Simulation summary

Al2 Ir3 Sc1 (P4/mmm) / OFR2 / atomic volume: 14 Å³ per atom